When ordered Mg$_{0.5}$Zn$_{0.5}$Se in P$\bar{4}$m2 (+2.25% biaxial strain in the (001) plane) is calculated with GGA-PBEsol, the elastic strain energy is 3.876 meV atom⁻¹ and the mean in-plane stress σ$_{∥}$ (positive = tensile) is 1.214 GPa.
When wurtzite InN in P6$_{3}$mc (+3% uniaxial strain along [1-100]) is calculated with r²SCAN, the elastic strain energy is 6.765 meV atom⁻¹ and the tension-positive uniaxial stress is 4.833 GPa.
When KHS in P21/m (+2.4% biaxial strain in the (001) plane) is calculated with r²SCAN+D3(BJ), the elastic strain energy is 3.409 meV atom⁻¹ and the mean in-plane stress σ$_{∥}$ (positive = tensile) is 0.946 GPa.
We ran GGA-PBEsol on periclase (MgO) (-2% uniaxial strain along [001]) and found that its elastic strain energy is 3.198 meV atom⁻¹ and its tension-positive uniaxial stress is -5.622 GPa.
When Li$_{2}$GeSe$_{3}$ in Imm2 (+2% biaxial strain in the (001) plane) is calculated with GGA-PBEsol, the elastic strain energy is 2.343 meV atom⁻¹ and the mean in-plane stress σ$_{∥}$ (positive = tensile) is 0.795 GPa.
We ran GGA-PBEsol on wurtzite SiGe in P63mc (+1.2% shear strain between [11-20] and [0001]) and found that its elastic strain energy is 0.428 meV atom⁻¹ and its shear component of the stress tensor is 0.537 GPa.
We ran r²SCAN on BaSr$_{2}$CaSe$_{4}$ in Cmmm (+1.5% biaxial strain in the (010) plane) and found that its elastic strain energy is 4.562 meV atom⁻¹ and its mean in-plane stress σ$_{∥}$ (positive = tensile) is 1.509 GPa.
We ran PET-OMAD-S (machine-learned potential) on ordered Mg$_{0.5}$Cd$_{0.5}$Te in R3m (-3% uniaxial strain along [0001]) and found that its elastic strain energy is 3.987 meV atom⁻¹ and its tension-positive uniaxial stress is -1.268 GPa.